{"compound": "CsAg2Sb2", "space_group": "P4/mmm", "method": "r²SCAN", "net magnetic moment [μB/atom]": 0.00}
{"compound": "Tl2AgCuTe2", "space_group": "P4/nmm", "method": "r2SCAN+rVV10", "net magnetic moment [μB/atom]": 0.00}
{"compound": "Cs10Cu9Cl20", "space_group": "P-1", "method": "r²SCAN", "remark": "the magnetic order is undecided", "net magnetic moment [μB/atom]": 0.00}
{"compound": "RbVF3", "space_group": "P6_3/mmc", "method": "r²SCAN", "net magnetic moment [μB/atom]": 0.00}
{"compound": "KWOF5", "space_group": "Cm", "method": "r2SCAN+rVV10", "net magnetic moment [μB/atom]": 0.00}
{"compound": "Hg3VS2F6", "space_group": "C2/m", "method": "r2SCAN+rVV10", "remark": "the magnetic order is undecided", "net magnetic moment [μB/atom]": 0.08}
{"compound": "TlBCl4", "space_group": "I4_1/amd", "method": "r²SCAN", "net magnetic moment [μB/atom]": 0.00}
{"compound": "Mo6Ni6C", "space_group": "Fd-3m", "method": "r²SCAN", "net magnetic moment [μB/atom]": 0.00}